First-principles data

Ca2 Ge3 O8 (C2/m) / HSE06 hybrid DFT / average volume per atom: 12 Å3/atom
K2 Ni1 O2 (110) surface (I4/mmm) / r²SCAN+U / IP: 4.7 eV
α-strontium phosphate / HSE06 hybrid DFT / theoretical minimum vertical gap between the valence and conduction bands: 7.61 eV / theoretical energy gap including spin-orbit interaction: 7.43 eV
orthorhombic ZnGeN2 (Pna21) / harmonic phonons in HSE06 (as a correction to r²SCAN's) / HSE06 mean phonon frequency ⟨ω⟩: 422.1 cm-1 / HSE06 zero-point energy: 78.5 meV per atom / HSE06 frequency of the lowest cell-doubling zone-boundary mode (imaginary modes shown as negative): 99 cm-1 / HSE06 phonon cutoff frequency ω_max: 839 cm-1
BaGa2O(PO4)2 (C2) / r²SCAN+U / average volume per atom: 13 Å3/atom
stannite-type Cu2HgGeTe4, temperature: 300 / HSE06 hybrid DFT (remark: k-mesh untested) / phonon thermal conductivity in the direction of highest conductivity at 300 K from HSE06 Boltzmann transport calculations: 2.91 W/m-K / average lattice thermal conductivity without isotope scattering at 300 K from the Boltzmann transport equation using HSE06: 2.73 W/m-K / BTE-calculated a-axis lattice thermal conductivity κ_L at T = 300 K at the HSE06 level: 2.91 W/m-K / κ_L along b at 300 K (BTE, HSE06): 2.91 W/m-K / phonon thermal conductivity along c at 300 K from Boltzmann transport calculations with the HSE06 hybrid functional: 2.29 W/m-K
As2 Mo1 Ti1 (P-3m1) / r2SCAN meta-GGA / ρ: 7.40 g/cc / energy relative to competing phases: 81 meV per atom / cohesion energy: 4.62 eV per atom / DOS at E_F: 0.46 per eV per atom
sodium heptafluoroniobate (C2/c) / r2SCAN meta-GGA / theoretical electronic band gap: 5.5 eV
double perovskite La2NiTiO6 / r²SCAN+U / thermal-conductivity-weighted median phonon mean free path Λ_50 at 300 K (Boltzmann transport, r2SCAN with Hubbard U): 74.6 nm / r2SCAN+U BTE 4ph share of heat-carrying phonon scattering at T = 300 K: 4.7 % / fraction of bulk lattice thermal conductivity retained at a grain size of 50 nm (300 K, r2SCAN+U): 52.4 %
Ga4SnSb2Te (I-42m), temperature: 300 / Boltzmann equation in PET-MAD, on a structure that the potential relaxed and DFT didn't / directionally averaged lattice contribution to the thermal conductivity at 300 K (MLFF + BTE): 14.13 W/m-K / highest principal lattice thermal conductivity at 300 K from the Peierls–Boltzmann equation with a machine-learned force field: 14.55 W/m-K / lattice thermal conductivity along the least conductive direction at 300 K (BTE, machine-learned potential): 13.30 W/m-K / κ_L anisotropy (max/min) at 300 K from the phonon BTE with an ML potential: 1.09 / average isotopically pure lattice thermal conductivity at 300 K (BTE, machine-learning potential): 14.41 W/m-K / average phonon linewidth as a percentage of frequency at 300 K from a BTE calculation with a machine learning potential (MLP): 0.69 %
La2 O2 Sn1 (I4/mmm) / r2SCAN meta-GGA / variation of reflectance R with polarisation at 633 nm: 14 points / mean imaginary relative permittivity ε″ due to interband transitions in the 800–2500 nm range: 1.0 / mean absorption cross section per unit volume of a small sphere in water at wavelengths from 700 to 1350 nm: 27.2 μm² per μm³ / mean absorption cross section per unit volume of a small sphere in water at wavelengths from 400 to 700 nm: 6.2 μm² per μm³
bismuth dioxide (C2/c) / r²SCAN with independent particles and HSE06's gap, at long wavelengths / static birefringence Δn (IPA): 0.179 / independent-particle refractive index in the long-wavelength limit: 2.36